DFT results

An O atom (bonded to 2 Ga and 1 Zn; 2.72 Å from the defect) at interstitial H (charge +1; as a hydroxyl; nearest metals In at 2.4 Å, In at 2.6 Å, Ga at 2.9 Å, Ga at 3.0 Å and Zn at 3.2 Å) in a-InGaZnO4 (low density, 5.24 g/cc) was studied in r²SCAN (remark: such values missed their lab check; a learned potential made the glass), where its ¹⁷O NMR quadrupolar coupling parameter C_Q equals 5.42 MHz and its η (EFG) equals 0.57.